Within ωB97M(2)//PBE0-D3(BJ), the gas-phase reaction InH2(OEt) → InH2 + OEt (remark: not checked against measurements) is found to have a BDE_298 of 333.9 kJ/mol.
A free-standing 1.28 nm diameter [010] nanowire of NiSi (Pnma) (36 atoms per repeat, as Ni18Si18) was studied in PBEsol on rescaled r2SCAN geometries (remark: this method missed its lab check on elements' work functions), where its Φ equals 4.62 eV.
An In atom (bonded to 5 O; 2.81 Å from the defect) at interstitial H (charge -1; as a hydroxyl; nearest metals Zn at 2.4 Å, Zn at 2.4 Å, Zn at 2.5 Å, Zn at 2.5 Å and Ga at 2.6 Å) in low-density a-InGaZnO4 model with ρ = 4.75 g·cm⁻³ was studied in LAK on r2SCAN geometries (remark: such values missed their lab check, which had only other elements; a learned potential made the glass; it may ionize in a larger cell; metals trap two of the electrons, and in HSE06 such forms are almost never as stable as charge +1; the sign means little, as η is near 1), where its C_Q(¹¹⁵In) equals -137 MHz.
Within HSE06 ΔSCF on r2SCAN+rVV10 geometries, an N atom (in C12H33N4Ti; bonded to 2 C and Ti; N-C 1.45 to 1.46 Å, N-Ti 1.98 Å) of reacted Ti(NEtMe)4 (turned into C12H33N4Ti (with H from the slab, on O)) on α-cristobalite SiO2(101) with 4.9 Q³ silanols/nm² (surface coverage 0.61 nm⁻²) (remark: not checked against measurements; other products may be lower) is found to have a core-level N 1s binding-energy shift (relative to N bonded to 2 C and Ti in gaseous Ti(NEtMe)4) of -0.07 eV.
Interstitial Zn at the As core of the 30° Shockley partial in GaAs (F-43m) (Burgers vector 1/6⟨112⟩, line along ⟨110⟩, glide plane (111), core structure: glide set, with its core atoms paired along the line, one defect per 16.0 Å of line) was studied in DFT (r2SCAN) (remark: this method missed its lab check in Si), where its dislocation binding energy for a Fermi level 0.1 eV above the valence band maximum, positive if attractive equals 1.41 eV and its dislocation binding energy for a Fermi level 0.65 eV above the valence band maximum, positive if attractive equals 2.31 eV.
isolated Ir(ads) at step B (triangular microfacet) of Cu(111) was studied in RPBE (remark: the same calculation in r2SCAN+rVV10 missed its lab check on metal adatoms; the adatom is metastable, as it's lower once it enters or rearranges the surface), where its adatom binding energy at the foot of the step, relative to the free atom (negative if bound) equals -4.716 eV.
Within r2SCAN on r2SCAN+rVV10 geometries, reacted SiH3(NiPr2) (split into C6H14NSi (on Ir) and 3 × H (on Ir)) on bare Ir(111) (coverage 0.98 per nm²) (remark: other products may be lower) is found to have a work function with the adsorbate present of 4.27 eV.
6-atom Ni nucleus on an Ag(111) substrate (prior to any reaction with the substrate) was studied in r2SCAN+rVV10 (remark: this method missed its lab check), where its energy of the heaped or upright form less the flat-lying form equals -0.08 eV.
Within r2SCAN+rVV10, Ta(NtBu)(NEt2)3 adsorbed on bare C54-TiSi2(001) (coverage 0.64 per nm², reacted: split into TaC12H29N3 (on Si and Ti) and C4H10N (on Si and Ti), 1 Ta-N bond opened) (remark: not checked against measurements; the thin slab distorts; the surface is metastable, as it has a lower form; other products may be lower) is found to have an energy of reactive adsorption from the gas phase, negative for exothermic adsorption of -3.26 eV.
a substrate-free GeO2 film (tetragonal rutile, P42/mnm) with (101) orientation and 6 layers of cations (no adsorbates) was studied in one-shot HSE06 on r2SCAN+rVV10 orbitals and geometries (remark: not checked against measurements), where its surface energy γ (mean of both faces) equals 1.60 J/m2 and its formation energy from the bulk rutile polymorph (P42/mnm) equals 386.0 meV per cation.
Within RPBE//rev-vdW-DF2, the reaction AlH(CH3)2* → Al(CH3)2* + H* on Al-terminated θ-CuAl2(001) precovered with 2.2 acac per nm² (1.83 nm² cell, acac: acetylacetonate) (remark: the surface itself rearranges; the layer rearranges into a lower form than its reference; the layer has a lower arrangement that the search missed; counts from the reactant's rearranged layer) is found to have an energy barrier for the surface reaction from the adsorbed initial state of 0.47 eV.
A Zn atom (bonded to 4 O; 3.55 Å from the defect) at interstitial H (charge +1; as a hydroxyl; nearest metals In at 2.6 Å, In at 2.6 Å, Zn at 2.7 Å, Zn at 2.8 Å and Zn at 3.0 Å) in amorphous In-Zn oxide (In:Zn = 2:1) was studied in LAK on r2SCAN geometries (remark: such values missed their lab check; a learned potential made the glass; includes a lasting rearrangement of the glass), where its ⁶⁷Zn quadrupole coupling constant (C_Q) equals -28.6 MHz.
the gas-phase dissociative ionization e⁻ + GaMe(NMe2)2 → Ga(NMe2)2⁺ + CH3 + 2 e⁻ was studied in PBE0-D3(BJ)//ωB97X-D3(BJ) (remark: not checked against measurements), where its 0 K thermochemical limit for the reaction equals 9.41 eV.
Within RPBE//rev-vdW-DF2, adsorbed N(CH3)2 on the Hf/N-terminated (100) surface of HfN (surface cell area 1.03 nm²) (remark: not checked against measurements; a forced packing, past saturation; the program warned about an electronic state) is found to have an adlayer energy of formation normalized per adsorbate, 6.8 adsorbates per nm², reference gases CH4, NH3 and H2 of 3.02 eV and an adlayer energy of formation normalized per adsorbate, 7.8 adsorbates per nm², reference gases CH4, NH3 and H2 of 3.87 eV.
an intermediate of the gas-phase insertion Co(tmeda)Cl2 + SiH2 → Co(SiH2Cl)(tmeda)Cl (quartet, with both the old and the new bonds, off the path; tmeda: tetramethylethylenediamine) was studied in r2SCAN-D4//ωB97X-D3(BJ) (remark: not checked against measurements), where its enthalpy relative to the separated reactants at 298 K equals -116.9 kJ/mol.
K-doped polar orthorhombic ZrO2 (Pca2₁) with K on 6.25% of cation sites and charge-compensating vacancies on 4.69% of O sites (zero stress, one Zr30K2O61 special quasirandom structure (SQS)) was studied in r2SCAN+rVV10 (remark: not checked against measurements; a more distorted form of the stress-free polar phase is lower), where its average ion-clamped dielectric constant ε∞ equals 4.88.
Within hybrid DFT (HSE06), the H-O pair (H_i–O_i) in Si (charge 0, spin 1/2, about Cs symmetry, nucleus: Si with 1 O at 1.65 Å and 3 Si at 2.33 to 2.35 Å, 4.47 Å from the atom with the most spin) (remark: this charge is never the stable one; probably depends on the cell's size; the isotropic part lacks core polarization) is found to have a ²⁹Si A-tensor principal component of least magnitude of -16.9 MHz, an intermediate-magnitude principal value of the ²⁹Si hyperfine tensor of -17.0 MHz and a ²⁹Si HF tensor principal value Aii (largest in magnitude) of -19.0 MHz.
Au diffusion via vacancies in tetragonal MoSi2 (I4/mmm, No. 139) (on the Si sublattice, in a pair with one Si vacancy) was studied in DFT (r2SCAN), where its Bader charge on Au at the saddle point equals -1.02 e, its Au magnetic moment at the saddle point equals 0.0 Bohr magnetons, its relaxation volume at the saddle point equals 7.5 Å³, its minimum Au-Si distance at the transition state equals 2.50 Å and its minimum Au-Mo distance at the transition state equals 2.70 Å.
Within rev-vdW-DF2 on r2SCAN+rVV10 geometries, one potassium atom on an unsupported, defect-free monolayer of 1T-SnS2 (remark: the same calculation in r2SCAN+rVV10 missed its lab check) is found to have an E_sheet + E_free atom − E_sheet+atom at the most stable site of 2.65 eV.
the aqueous cleavage of the Si-H bond of SiH(SiH3)2-H (a cluster model of silicon) by HF with H3O⁺ (3 further explicit waters, etchant at 1 mol/L, its parts already together, direct path with no adduct) was studied in PBE0-D3(BJ)/SMD//B3LYP-D4 (remark: this method missed its lab check; the change with temperature is unreliable), where its log10 of the Eyring rate constant per bond (s⁻¹) at 80 °C and 1 M preassociated etchant equals -3.2.
Interstitial Al in Ni5Al3 (Cmmm) (with the a axis shorter than b) was studied in r2SCAN + transition-state theory with r2SCAN vibrations (remark: this method missed its lab check on diffusion in compounds; its lowest form is Al on Ni's site plus Ni interstitial; a lower path may exist), where its base-10 logarithm of the b-axis defect diffusivity in cm²/s at 300 °C equals -14.9.
The reaction BCl3(g) + H* → BCl2* + HCl(g) (exchange with a surface group; the two bonds swap partners) at a surface Ge atom next to Si on H-terminated Si(001)-(2×1) (2.36 nm² surface cell) was studied in transition-state theory on HSE06-D3(BJ)//r2SCAN+rVV10 (remark: not checked against measurements), where its log10(rate/s⁻¹) per free site from the gas at 1 Torr, 400 °C equals -5.7, its log10(rate/s⁻¹) per free site from the gas at 1 Torr, 600 °C equals -3.8, its log10(rate/s⁻¹) per free site from the gas at 1 Torr, 800 °C equals -2.5, its log10(rate/s⁻¹) per free site from the gas at 1 Torr, 1000 °C equals -1.6, its log k (base 10, s⁻¹) referenced to the adsorbed state, T = 400 °C equals 2.5 and its log k (base 10, s⁻¹) referenced to the adsorbed state, T = 600 °C equals 4.8.
Within scalar-relativistic r2SCAN, an isolated Al⁰–Tl⁰ atom pair (pair potential normalized to the Coulomb repulsion of the bare nuclei, lowest electronic state obtained) (remark: not checked against measurements; lacks spin-orbit coupling, which matters here) is found to have a V(r)/[Z₁Z₂e²/(4πε₀r)] at a separation of 1 Å of 0.00875, a V(r)/[Z₁Z₂e²/(4πε₀r)] at a separation of 1.1 Å of 0.00616, a V(r)/[Z₁Z₂e²/(4πε₀r)] at a separation of 1.2 Å of 0.00438, a V(r)/[Z₁Z₂e²/(4πε₀r)] at a separation of 1.3 Å of 0.00313, a V(r)/[Z₁Z₂e²/(4πε₀r)] at a separation of 1.4 Å of 0.00223 and a V(r)/[Z₁Z₂e²/(4πε₀r)] at a separation of 1.5 Å of 0.00158.
Mg on Si's site in 4H-SiC (P63mc) (4H polytype, charge -2, on the Si site with 4 C at 1.88 to 1.89 Å, atom: Si with 4 C at 1.81 to 1.91 Å, 3.1 Å from the defect) was studied in PBEsol ΔSCF on r2SCAN geometries (remark: such values missed their lab check; the frozen core may make Si's shifts 10 to 20% too large), where its Si 2p BE shift referenced to the same crystallographic site in the pristine host equals -0.95 eV and its Si 2p core-level binding energy shift relative to the average over Si sites in the perfect crystal equals -0.93 eV.